Calculated properties

GGA-PBE predicts that a P-on-S substitution (P$_\text{S}$) (next to 1 Cd and 3 Hg) in trigonal ordered Cd$_{0.5}$Hg$_{0.5}$S (space group P3m1, no. 156) (1 in 18) has a substitution energy of 1.54 eV.
PET-OMAD-S (machine-learned potential) predicts that a Zr-on-Ta substitution (Zr$_\text{Ta}$) (3-fold site) in hexagonal ordered Ta$_{0.5}$Nb$_{0.5}$N (space group P$\bar{6}$, no. 174) (1 in 9) has a substitution energy of -0.59 eV.
r2SCAN+rVV10 predicts that Pb substituting for Mn in MnTaSe2Te2 (space group P-6m2) (1 in 4) (remark: not the ground state; doubtful: it includes the strain energy of another functional's geometry) has a substitution energy of 2.22 eV.
GGA-PBE predicts that a Te-on-P substitution (Te$_\text{P}$) in hexagonal Na$_{3}$P (space group P6$_{3}$/mmc, no. 194) (1 in 6) (remark: doubtful: it includes the strain energy of another functional's geometry) has a substitution energy of -0.73 eV.
PET-OMat-S (machine-learned potential) predicts that a Bi-on-Sn substitution (Bi$_\text{Sn}$) in trigonal SnGe$_{2}$ (space group P$\bar{3}$m1, no. 164) (1 in 8) has a substitution energy of 0.44 eV.
SevenNet-0+D3(BJ) (machine-learned potential) predicts that Ga substituting for Al (site 2 of 3) in Na7Al3O8 (space group P-1) (1 in 6) has a substitution energy of 2.84 eV.
GGA-PBEsol predicts that Al substituting for Si (site 5 of 5) in Ti8Si7Ge (space group P2/m) (1 in 14) has a substitution energy of 0.28 eV.
MACE-MPA-0 (machine-learned potential) gives Si substituting for In (site 2 of 3) in In5AlAs4P2 (space group Pmm2) (1 in 10) a substitution energy of 0.80 eV.
GGA-PBEsol gives a P-on-O substitution (P$_\text{O}$) (next to 2 Ru and 1 W) in tetragonal RuWO$_{4}$ (space group P$\bar{4}$2$_{1}$m, no. 113) (1 in 16) a substitution energy of 3.97 eV.
SevenNet-0 (machine-learned potential) gives a Hg-on-In substitution (Hg$_\text{In}$) in rhombohedral AlInCdO$_{4}$ (space group R3m, no. 160) (under +1.5% of biaxial strain in the (0001) plane (on the ordered crystal's own axes), 1 in 4) a substitution energy of 4.03 eV.
GGA-PBE predicts that I substituting for Te in TeS3 (space group Im-3m) (1 in 8) has a substitution energy of 0.57 eV.
r2SCAN+SOC gives S substituting for P in YAlPAs (space group Pmm2) (1 in 8) (remark: doubtful: it includes the strain energy of another functional's geometry) a substitution energy of -0.84 eV.
PW91 predicts that an As-on-P substitution (As$_\text{P}$) in monoclinic Al$_{3}$PSb$_{2}$ (space group Cm, no. 8) (1 in 5) (remark: doubtful: it includes the strain energy of another functional's geometry) has a substitution energy of 0.20 eV.
MACE-MPA-0 (machine-learned potential) predicts that an Au-on-Ni substitution (Au$_\text{Ni}$) in tetragonal Ni$_{2}$HfSi$_{2}$ (space group I4/mmm, no. 139) (1 in 10) has a substitution energy of 1.54 eV.
PET-OMat-S (machine-learned potential) predicts that a Pb-on-In substitution (Pb$_\text{In}$) (next to 3 P and 1 Sb) in rhombohedral Al$_{4}$In$_{4}$P$_{4}$Sb$_{3}$As (space group R3m, no. 160) (1 in 8) has a substitution energy of 1.13 eV.
PET-MAD-S 1.6 (machine-learned potential) gives an Al-on-Sc substitution (Al$_\text{Sc}$) (site 1 of 3) in monoclinic Sc$_{5}$YN$_{6}$ (space group P2/m, no. 10) (1 in 10) a substitution energy of 2.29 eV.
r²SCAN predicts that a Ti-on-Al substitution (Ti$_\text{Al}$) in trigonal AlInYN$_{3}$ (space group P3m1, no. 156) (1 in 9) has a substitution energy of -0.79 eV.
optB88-vdW predicts that Mg substituting for Ti (site 1 of 2) in HfTiSi3Ge (space group Cm) (1 in 4) (remark: doubtful: it includes the strain energy of another functional's geometry) has a substitution energy of 2.55 eV.
r²SCAN gives a Ge-on-P substitution (Ge$_\text{P}$) in trigonal B$_{3}$N$_{2}$P (space group P3m1, no. 156) (1 in 4) a substitution energy of 2.39 eV.
GGA-PBE gives a Zr-on-Sc substitution (Zr$_\text{Sc}$) in trigonal GaSc$_{2}$N$_{3}$ (space group P$\bar{3}$m1, no. 164) (1 in 8) a substitution energy of 0.36 eV.
SevenNet-0 (machine-learned potential) predicts that a N-on-O substitution (N$_\text{O}$) (site 2 of 3) in orthorhombic ordered Zr$_{0.25}$Ti$_{0.75}$O$_{2}$ (space group C222, no. 21) (1 in 24) has a substitution energy of 4.40 eV.
MACE-MPA-0 (machine-learned potential) predicts that a Ca-on-Y substitution (Ca$_\text{Y}$) in monoclinic Sc$_{2}$YN$_{3}$ (space group C2/m, no. 12) (1 in 5) has a substitution energy of 1.92 eV.
GGA-PBEsol predicts that a F-on-O substitution (site 1 of 2) in Cs$_3$TaO$_8$ (space group I-42m) (site fraction 1/16) has a substitution energy of -2.32 eV.
r2SCAN+D3(BJ) gives an Al-on-Ge substitution (Al$_\text{Ge}$) in orthorhombic ordered TiSi$_{0.5}$Ge$_{0.5}$ (space group Pmmm, no. 47) (under -1.2% of biaxial strain in the (100) plane (on the ordered crystal's own axes), 1 in 8) a substitution energy of 0.11 eV.